Formula	Space group	Case	Theory	Remark	Result
MoSeTe	#44	Imm2 ordering, 55% unlike pairs	rev-vdW-DF2	-	energy per atom referenced to the C2/m atomic arrangement 2.303 meV per atom
lead zirconate titanate 50/50	#25	-	HSE06	-	calculated band gap 3.69 eV
LiCoRe$_{2}$O$_{8}$	#15	-	PBE+U	-	unit cell dimension a 9.542 angstrom; unit-cell edge length b 12.03 angstrom; cell parameter along the c axis 4.858 angstrom; angle between the a and c axes of the conventional cell 92.90 degrees
TiSSe	-	two-dimensional structure	SCAN	-	E$_{vac}$ − E$_{CBM}$ 5.81 eV
ordered EuSe$_{0.5}$Te$_{0.5}$	#123	-	PBEsol	-	average volume per atom 29.6 Å3/atom
WMoS$_{2}$Se$_{2}$	#156	+1% biaxial strain parallel to (0001)	LDA	doubtful: the k-points may have missed a band edge, or a crossing of bands	electron effective mass m* 0.54 mₑ
Ga2AlP3	P3m1	-	GW (G0W0@PBE)	-	calculated band gap 2.23 eV
vanadium oxymonochloride	-	two-dimensional structure, under an in-plane biaxial strain of +2%	PBEsol	-	magnetic moment per atom 0.67 μB/atom